Crystal  System  Functional  Remark  Enthalpy relative to the separated reactants at 298 K [kJ mol⁻¹]
the product complex of the gas-phase ligand exchange WH3F3 + BH3 → WH4F2 + BH2F  singlet  r2SCAN-D4//ωB97X-D3(BJ)  not checked against measurements  -114.6
reactant complex of the gas-phase abstraction Rh(EtCp)(chd) + F → Rh(cyclo[CH2CHCHCHCHCH])(EtCp) + HF  doublet; chd: 1,3-cyclohexadiene  PW6B95-D3(BJ)//ωB97X-D3(BJ)  not checked against measurements  -239.7
the reactant complex of the gas-phase ligand exchange PtH(CH3)(CO)2 + BH3 → PtH2(CO)2 + BH2CH3  singlet  r2SCAN-D4//ωB97X-D3(BJ)  not checked against measurements  -89.0
the product complex of the gas-phase protolysis Co(acac)2 + HI → Co(acac)I + Hacac  quartet; Hacac: acetylacetone (enol), acac: acetylacetonate  PBE0-D3(BJ)//ωB97X-D3(BJ)  not checked against measurements  -76.3
ligand-exchange intermediate for W(CH3)Cl4(g) + Al(CH3)3(g) → W(CH3)2Cl3(g) + Al(CH3)2Cl(g)  doublet (S = 1/2), with the breaking bond not yet broken and the forming bond already formed  PBE0-D3(BJ)//ωB97X-D3(BJ)  not checked against measurements; strong spin-orbit coupling is left out  -83.7
the product complex of the gas-phase ligand exchange SiH2Br2 + AlH3 → SiH3Br + AlH2Br  singlet  r2SCAN-D4//ωB97X-D3(BJ)  not checked against measurements  -113.2
reactant complex of the gas-phase protolysis WH(CH3O)Cp2 + CH3OH → W(CH3O)2Cp2 + H2  spin multiplicity 1  r2SCAN-D4//ωB97X-D3(BJ)  not checked against measurements  -44.1
intermediate of the gas-phase ligand exchange Ir(hfac)(CO)2 + Si2H6 → IrH(CO)2 + CF3C(O)CHC(CF3)OSiH2SiH3  singlet, whose only reacting bonds are the old Ir-O and the new Ir-H; hfac: hexafluoroacetylacetonate  PW6B95-D3(BJ)//ωB97X-D3(BJ)  not checked against measurements  -36.3